An indium atom occupying a zirconium lattice site in monoclinic zirconium oxide (P2_1/c) (charge 0, spin 1/2, about C1 symmetry, nucleus: O with 3 Zr at 2.10 to 2.17 Å and 1 O at 2.33 Å, 2.33 Å from the atom with the most spin) was studied in r2SCAN on HSE06 geometries (remark: a lower, rearranged state exists; in a test radical the isotropic part was over 25% off the all-electron value), where its isotropic ¹⁷O hyperfine coupling a equals -58.1 MHz and its axial ¹⁷O hyperfine coupling b (A∥ = a + 2b) equals -47.7 MHz. A complex of a tantalum atom occupying a hafnium lattice site and a sulfur atom occupying an oxygen lattice site in monoclinic hafnium dioxide (charge -1, spin 1, on the O site with 3 Hf at a mean 2.08 Å, about C1 symmetry, nucleus: O with 3 Hf at 2.12 to 2.24 Å and 1 Ta at 2.24 Å, 2.24 Å from the atom with the most spin) was studied in PBEsol on HSE06 geometries, where its isotropic ¹⁷O hyperfine coupling a equals 1.54 MHz, its axial ¹⁷O hyperfine coupling b (A∥ = a + 2b) equals -1.84 MHz, its quadrupole coupling eQVzz/h of ¹⁷O equals -1.68 MHz and its net spin on the atom (in its Voronoi cell) equals 0.069 electrons.